amorphous InGaZnO₄, In atom (bonded to 5 O; 3.30 Å from the defect) at interstitial H (charge -1; as H on metal; nearest metals In at 1.8 Å, In at 2.0 Å, Ga at 3.0 Å, Ga at 3.0 Å and In at 3.1 Å) | LAK on r2SCAN geometries (remark: such values missed their lab check, which had only other elements; a learned potential made the glass; usually not the lowest form at this charge; includes a lasting rearrangement of the glass) | quadrupole coupling constant C_Q of ¹¹⁵In: -245 MHz
non-crystalline In–Ga–Zn oxide with [In]:[Ga]:[Zn] = 10:1:1, In atom (bonded to 4 O and 1 H; to 6 O without the defect; 1.94 Å from the defect) at an O vacancy holding one H (charge +1; as H on metal; the missing O was bonded to 3 In; nearest metals In at 2.0 Å, In at 2.3 Å, In at 2.4 Å, In at 3.1 Å and In at 3.6 Å) | DFT-r2SCAN (remark: such values missed their lab check, which had only other elements; a learned potential made the glass) | quadrupole coupling constant C_Q of ¹¹⁵In: -219 MHz | EFG tensor asymmetry: 0.52
non-crystalline In–Ga–Zn oxide with [In]:[Ga]:[Zn] = 4:1:1, In atom (bonded to 5 O; to 6 O without the defect; 2.33 Å from the defect) at an O vacancy (charge +2; the missing O was bonded to 3 In and 1 Ga; nearest metals In at 2.2 Å, In at 2.3 Å, In at 2.4 Å, Ga at 2.4 Å and In at 3.1 Å) | DFT-r2SCAN (remark: such values missed their lab check, which had only other elements; a learned potential made the glass; the sign means little, as η is near 1) | quadrupole coupling constant C_Q of ¹¹⁵In: -119 MHz | EFG tensor asymmetry: 1
amorphous In-Ga-Zn oxide (In:Ga:Zn = 2:1:1), In atom (bonded to 6 O at 2.08 to 2.31 Å), defect-free, quenched sample 3 | HSE06 on r2SCAN geometries (remark: such values missed their lab check, which had only other elements; a learned potential made the glass) | quadrupole coupling constant C_Q of ¹¹⁵In: 149 MHz
non-crystalline In–Ga–Zn oxide with [In]:[Ga]:[Zn] = 5:1:3, In atom (bonded to 5 O; to 6 O without the defect; 2.68 Å from the defect) at an O vacancy (charge 0; the missing O was bonded to 2 In and 2 Zn; nearest metals Zn at 1.7 Å, Zn at 1.8 Å, In at 2.4 Å, In at 2.7 Å and Zn at 2.7 Å) | HSE06 on r2SCAN geometries (remark: such values missed their lab check, which had only other elements; a learned potential made the glass; the sign means little, as η is near 1) | quadrupole coupling constant C_Q of ¹¹⁵In: -228 MHz